DFT results

Q: What does PW91 give for a thin (0001)-oriented layer of Ru₂Ir (slab thickness ca. 13 Å, Miller indices {111} in the underlying cubic lattice, Co substitution at the outermost Ru positions)?
A: The work function is 4.9 eV.

Task: estimate the DFT-r2SCAN result for neutral antisite Sn on the Ge sublattice (SnGe) in ordered Sn₀.₂₅Ge₀.₁₂₅Si₀.₆₂₅ (#111) (32-atom simulation cell, with respect to the elemental phases).
Answer: defect formation enthalpy ΔHf 0.2 eV

Q: What does DFT-PBEsol give for a neutral vacancy on the Ti sublattice (VTi) (site 3 of 3) in NbTi₃Si₄ (#47) (32-atom simulation cell)?
A: The density of states N(E) averaged over approximately EF ± 0.4 eV is 0.632 states/eV per atom.

Task: estimate the DFT-PBE result for the InGaAlAs₃ (112̄0) surface (#156) (d_slab = 4.1 Å).
Answer: E_vac − E_CBM 3.6 eV

Q: What does r2SCAN+D4 give for the dialuminum trisulfide (101̄1) surface (#167) (d_slab = 7.5 Å) (remark: doubtful: it includes the strain energy of another functional's geometry)?
A: The surface energy σ is 0.4 J/m².

Task: estimate the SCAN result for Hf₄CN₃ (#12).
Answer: density of states N(E) averaged over approximately EF ± 0.4 eV 0.251 states/eV per atom

Task: estimate the WC result for Cd5S3Se2 (Cm).
Answer: theoretical widest gap in the density of states around EF 0.576 eV and theoretical ε(lowest unoccupied) − ε(highest occupied) 0.576 eV

Q: What does r2SCAN+rVV10 give for a two-dimensional (2D) nanosheet of ordered W₀.₅Mo₀.₅Te₂ (#8) (3-layer slab)?
A: The theoretical lowest direct bandgap is 1.056 eV.

Q: What does DFT-PBEsol give for a substitutional Mo atom (MoTa) in alpha-elemental tantalum (site fraction 1/32)?
A: The substitution energy E_sub is -0.3 eV.

Q: What does PBE+D3(BJ) give for a two-dimensional (2D) nanosheet of Zr₂S₂SeTe (#6) (2-layer slab) (remark: doubtful)?
A: The density of states N(E) averaged over approximately EF ± 0.2 eV is 0.129 states/eV per atom.

Q: What does PET-OMAD-S (machine-learned potential) give for the ordered PdGe₀.₅Si₀.₅ (010) surface (#26) (d_slab = 12.6 Å)?
A: The surface energy σ is 1.6 J/m².

Task: estimate the r2SCAN+D3(BJ)-ATM result for the Pd₃CuSn₄ (101̄0) surface (#164) (d_slab = 3.6 Å).
Answer: theoretical energy band gap 0.0 eV

Q: What does DFT-PBE give for the (11-20) surface of AlH3 (R-3c) (9.0 Å film)?
A: The valence band maximum below the vacuum level is 6.6 eV.

Q: What does DFT-PBE give for NaLi₃Nb₄O₁₂ (#146)?
A: The formation energy per atom is -2.6 eV atom⁻¹.

Q: What does DFT-PBE give for a two-dimensional (2D) nanosheet of In₂GaSe₃ (remark: doubtful: it includes the strain energy of another functional's geometry)?
A: The formation energy per atom is -0.5 eV atom⁻¹.

Task: estimate the DFT-PBEsol result for the (001) surface of MnP-type PdSi (Pnma) (9.1 Å film).
Answer: work function 4.7 eV

Task: estimate the DFT-r2SCAN result for the Be₂BiI (112̄0) surface (#156) (d_slab = 4.1 Å) (remark: doubtful: the cells may differ in a second way, such as a distortion that only some of them made, so their differences needn't come from the stated change).
Answer: valence band maximum below the vacuum level 5.4 eV

Task: estimate the HSE06@PBE result for the ordered ZnS₀.₅Se₀.₅ (112̄0) surface (#160) (d_slab = 5.8 Å).
Answer: valence band maximum below the vacuum level 6.5 eV

Q: What does HSE06@PBE give for the Cd₃SeS₂ (110) surface (#36) (d_slab = 6.3 Å)?
A: The E_vac − E_CBM is 3.8 eV.

Task: estimate the rev-vdW-DF2 result for the (001) surface of LiAgF4 (P21/c) (4.0 Å film).
Answer: E_vac − E_CBM 7.0 eV

Q: What does DFT-PBEsol give for LaAg₂ (#227)?
A: The density of states N(E) averaged over approximately EF ± 0.4 eV is 0.994 states/eV per atom.

Q: What does DFT-r2SCAN give for WTi₄C₅ (#166)?
A: The density of states N(E) averaged over approximately EF ± 0.4 eV is 0.228 states/eV per atom.

Task: estimate the DFT-HSE06 result for the anti-Ruddlesden–Popper Ca₄As₂O (100) surface (#139) (d_slab = 11.2 Å).
Answer: theoretical energy band gap 0.3 eV

Q: What does DFT-PBEsol give for LaNi₂Si₂ (#139)?
A: The formation energy per atom is -0.8 eV atom⁻¹.

Task: estimate the DFT-PBE result for the (001) surface of RuSe2 (Pa-3) (8.9 Å film) (remark: doubtful: it includes the strain energy of another functional's geometry).
Answer: surface energy σ 1.0 J/m²

Task: estimate the DFT-PBEsol result for the (010) surface of Ga3AlAs4 (Cm) (10.2 Å film).
Answer: theoretical lowest direct bandgap 1.223 eV
As measured, Ga0.75Al0.25As (alloy, F-43m) has a band gap of 1.81 eV (film, 300 K, direct, reflectivity).

Task: estimate the optB86b-vdW result for substitutional As on the Se site (AsSe) in ordered WS₁.₅Se₀.₅ (#164) (site fraction 1/6) (remark: doubtful: it includes the strain energy of another functional's geometry).
Answer: substitution energy E_sub 1.5 eV

Q: What does DFT-PBEsol give for substitutional Se on the F site (SeF) in strontium hydride fluoride (#119) (biaxial ε∥ = +0.75% on (001), doping level 1/8)?
A: The total magnetic moment per cell is 1 μ_B and the largest local magnetic moment (spin contribution) is 0.319 μ_B.

Q: What does vdW-DF-C09 give for the (11-20) surface of MgGeN2 (P3m1) (16.0 Å film)?
A: The E_vac − E_CBM is 3.9 eV.

Task: estimate the PBE+D3(BJ) result for MgZn₂O₃ (#40).
Answer: atomic volume 15 A^3/atom

Task: estimate the PBE+D3(BJ) result for K₄SbP₂ (#63).
Answer: density of states N(E) averaged over approximately EF ± 0.4 eV 0.247 states/eV per atom and energy of mixing ΔE_mix (reference states: K₄Sb₃ and K₄P₃, both in space group Cmcm) 53.52 meV atom⁻¹

Q: What does DFT (LDA) give for Ga substituting for Si in SnSiGe2 (P-4m2) (25% Ga)?
A: The density of states N(E) averaged over approximately EF ± 0.4 eV is 0.194 states/eV per atom.